Simulation summary

Ti₃In (Pm3̄m), Au at the In position, 1 in 8 / r²SCAN+SOC / ΔE_sub -0.5 eV
enargite-type Cu₃SbS₄, Te at the S position (site 3 of 3), 1 in 16 / GGA-PBEsol / ΔE_sub 0.8 eV
GaAl₅N₄P₂ (P3m1), Ge at the P position (next to 4 Al), 1 in 8 / GGA-PBEsol (remark: doubtful) / ΔE_sub 1.5 eV
TiSi₂ (P3₂12), Bi at the Ti position, 1 in 9 / DFT-LDA (remark: doubtful: it includes the strain energy of another functional's geometry) / ΔE_sub 5.3 eV
cubic CaSiO3 perovskite (Pm-3m), Ru substituting for Si, 1 in 7 / PET-OMat-S (machine-learned potential) / ΔE_sub 6.0 eV
In₃Te₄ (R3̄m), Gd at the In position (site 1 of 2), 1 in 12 / rVV10 / ΔE_sub -2.2 eV
CaYRh₄Ge₄ (P4/mmm), Zr at the Y position, 1 in 4 / r²SCAN / ΔE_sub 1.3 eV
In₆PAs₂Sb₃ (P3m1), Ge at the As position (site 2 of 2), 1 in 6 / PET-MAD-S 1.6 (machine-learned potential) / ΔE_sub 1.1 eV
Mg3Pt12Ag (P4/mmm), Zn substituting for Mg (site 1 of 2), 1 in 6 / r²SCAN+SOC / ΔE_sub 1.0 eV
MgRh₂PdB (P2/m), Au at the Pd position, 1 in 6 / HSE (remark: doubtful: it includes the strain energy of another functional's geometry) / ΔE_sub 0.5 eV
TaP (I4₁md), Zr at the Ta position, 1 in 18 / PET-OMat-S+D3(BJ) (machine-learned potential) / ΔE_sub -0.5 eV
Zr₃Nb₂MoN₆ (P6̄m2), vanadium at the Nb position, 1 in 8 / HSE / ΔE_sub 0.8 eV
AuAg₂ (Immm), Cu at the Au position, 1 in 9 / r²SCAN / ΔE_sub 0.5 eV
InSbTe₂, S at the Te position (5-fold site) in a sheet, 1 in 16 / GGA-PBEsol / ΔE_sub -0.2 eV
FeB-type ZrGe, Sb at the Ge position, 1 in 16 / r²SCAN / ΔE_sub 1.1 eV
NbCoAl5 (P4/mmm), Fe substituting for Co, 1 in 4 / GGA-PBEsol / ΔE_sub 0.4 eV